Computed values

the reaction HCOOH* → HCO* + OH* on Rh(111) precovered with 6.0 CO per nm², 1.01 nm² cell
functional: harmonic transition-state theory on RPBE//rev-vdW-DF2
remark: the barrier may be too high, as the path starts above the reactants' lowest state; any barrier to entering the layer is left out
log10 of the reaction probability per collision from the gas (300 °C, if the layer doesn't block it): -12.0

reaction Mo(CH2CHCH2)Cp(CO)2* → MoCp(CO)2* + CH2CHCH2* on Mo(110) precovered with 11.4 H per nm², 1.75 nm² of surface per periodic cell
functional: harmonic transition-state theory on rev-vdW-DF2
remark: this method missed its lab check on clean surfaces' barriers; the path may rise further; only an estimate, as no saddle converged; may be too fast, as any rise to the separated fragments isn't counted
log10 of the reaction probability per collision from the gas (300 °C, if the layer doesn't block it): 0.0

reaction Ru(dmbd)(CO)3* → Ru(dmbd)(CO)2* + CO* on Ru(0001) precovered with 1.3 dmbd per nm², 1.59 nm² cell, dmbd: 2,3-dimethylbutadiene
functional: harmonic transition-state theory on optB88-vdW//rev-vdW-DF2
remark: the same calculation in rev-vdW-DF2 missed its lab check on clean surfaces' barriers; may be too fast, as any rise to the separated fragments isn't counted
log10 of the reaction probability per collision from the gas (300 °C, if the layer doesn't block it): 0.0

surface reaction O2(ad) → 2 O(ad) on Ir(111) with coadsorbed acetylacetonate (acac) at 3.1 nm⁻², 1.61 nm² cell, acac: acetylacetonate
functional: harmonic transition-state theory on rev-vdW-DF2
remark: this method missed its lab check on clean surfaces' barriers; the layer has a lower arrangement that the search missed; the barrier may be far too high, as the path may not begin at the reactant's lowest pose; counts from the reactant's rearranged layer; the top may be too high, as its layer is in a higher form than the reactant's; the search may have missed a lower arrangement of the layer; any barrier to entering the layer is left out
log10 of the reaction probability per collision from the gas (300 °C, if the layer doesn't block it): 0.0

splitting of adsorbed MoOBr4 into adsorbed MoBr4 and one oxygen adatom on the silicon-terminated (10-11) plane of hexagonal MoSi2
functional: harmonic transition-state theory on rev-vdW-DF2
remark: this method missed its lab check on barriers; only an estimate, as no saddle converged; further bonds break past the saddle
log10 of the reaction probability per collision from the gas (300 °C): 0.0

the reaction Al(CH3)2Cl* → Al(CH3)2* + Cl* on Al-terminated θ-CuAl2(001) precovered with 2.2 acac per nm², 1.83 nm² cell, acac: acetylacetonate
functional: harmonic transition-state theory on r2SCAN+rVV10//rev-vdW-DF2
remark: the same calculation in rev-vdW-DF2 missed its lab check on clean surfaces' barriers; the layer has a lower arrangement that the search missed; the saddle has no imaginary mode on a rigid slab; the surface itself rearranges; any barrier to entering the layer is left out; may be too fast, as any rise to the separated fragments isn't counted
log10 of the reaction probability per collision from the gas (300 °C, if the layer doesn't block it): -0.4

fragmentation of adsorbed Si3H8 into SiH3SiH2 and SiH3 adspecies on Si-terminated CoSi2(111)
functional: harmonic transition-state theory on optB88-vdW//rev-vdW-DF2
remark: the same calculation in rev-vdW-DF2 missed its lab check on barriers
log10 of the reaction probability per collision from the gas (300 °C): -7.1

the reaction Si3H8* → SiH3SiHSiH3* + H* on Ni/Si-terminated NiSi(010) (axes b < a < c)
functional: harmonic transition-state theory on RPBE//rev-vdW-DF2
remark: further bonds break past the saddle
log10 of the reaction probability per collision from the gas (300 °C): -2.8

decomposition of SiH3Br* to SiH3* + Br* over silicon-terminated C54 TiSi2(111) with additional preadsorbed silicon (17.6 atoms/nm²), 1.36 nm² of surface per periodic cell
functional: harmonic transition-state theory on rev-vdW-DF2
remark: this method missed its lab check on clean surfaces' barriers; the layer has a lower arrangement that the search missed; the surface itself rearranges; counts from the reactant's rearranged layer; the search may have missed a lower arrangement of the layer
log10 of the reaction probability per collision from the gas (300 °C): -2.6